## gamma′-Fe4N (Pm-3m)
r²SCAN results
largest site-resolved magnetic moment: 3.12 μ_B
volume magnetization μ0M: 2.33 T
magnitude of the spin polarisation P at the Fermi energy: 60 %
energetic preference for ferromagnetism over the lowest-lying alternative ordering: 272 meV per magnetic atom
expt.: ordered moment = 2 μB (perovskite type, for Fe, Fe(f) site), saturation magnetisation = 1.759 T (γ', bulk)